compound, symmetry, theory, calculated direct gap Eg^dir [eV], calculated E_gap with SO coupling [eV], calculated minimum direct band gap with spin-orbit coupling [eV]
C4H10O2SSn, Pnma, HSE, 5.22, 5.22, 5.22